At the r2SCAN meta-GGA level, BaZn2AsN (Cmcm) shows a net spin moment of 0.00 μ_B/atom. At the r2SCAN meta-GGA level, MoIr2 (#71) shows a mean formation energy of a set of vacancies of 2.57 eV. According to r2SCAN meta-GGA, CrZrNb10Te16 (Pm) (remark: the magnetic order is undecided) has a net spin moment of 0.00 μ_B/atom. At the r2SCAN meta-GGA level, Co2MnN3 (#44) shows a modulus of elasticity in shear of 62 GPa and a Young modulus of 165 GPa. According to r²SCANh, Sr16PdSn7O32 (#10) has a calculated Eg of 3.32 eV. According to HSE06 hybrid DFT, NiSnF8 (#44) has a calculated smallest direct band-gap energy Eg,dir of 2.73 eV and a bandgap calculated with spin–orbit coupling (SOC) of 2.46 eV. According to r2SCAN meta-GGA, KY4Th3As6Te2 (P63/mmc) has a ΔEf of -1.68 eV atom⁻¹. At the r2SCAN meta-GGA level, the (100) surface of Sr12Ga4Al10O32Te (#82) shows a specific surface energy of 1.00 J/m2.